DFT (PBEsol) gives Zn substituting for In in Cr2InSe4 (I41/amd) (1 in 4) a near-Fermi-level density of states (DOS, window half-width ≈ 0.4 eV) of 0.324 states/eV per atom, a spin polarization near E_F of 32.38 %, a total spin moment m_s of the cell of 25.31 Bohr magnetons and a maximum atom-resolved spin moment of 3.033 Bohr magnetons.